DFT results

According to r2SCAN, a Zn atom (bonded to 4 O; to 3 O without the defect; 3.80 Å from the defect) at an O vacancy holding two H (charge 0; as two H on metals; the missing O was bonded to 1 In, 1 Ga and 1 Zn; nearest metals Ga at 1.7 Å, Zn at 1.8 Å, In at 2.7 Å, Zn at 2.8 Å and In at 3.5 Å) in reduced-density amorphous InGaZnO$_4$ (ρ = 5.24 g cm⁻³) (remark: such values missed their lab check; a learned potential made the glass) has a ⁶⁷Zn quadrupole coupling C_Q (eQV_zz/h) of 24.3 MHz and an asymmetry parameter η of the electric field gradient tensor of 0.37.